Calculated properties

| Compound | Symmetry | Case | Method | Result |
|---|---|---|---|---|
| trigonal Zr$_2$PdMn$_3$Al$_2$ | P3m1, No. 156 | - | GGA-PBEsol | magnetization M 0.93 μB per atom |
| tetragonal ordered Ca$_{0.5}$Sr$_{0.5}$VO$_3$ | I$\bar{4}$2m, No. 121 | P = 4 GPa | GGA-PBEsol | mean density of states in a window of roughly ±0.2 eV centred on E$_F$ 0.317 states/eV per atom |
| monoclinic C$_2$N$_4$O$_4$Se$_3$ | C2/c, No. 15 | - | SevenNet-0+D3(BJ) (machine-learned potential) | average volume per atom 16.5 Å³/atom |
| orthorhombic ordered MgSb$_{0.5}$As$_{1.5}$ | Cmc2$_1$, No. 36 | - | GGA-PBEsol | hole effective mass (harmonic mean over directions) 0.268 mₑ |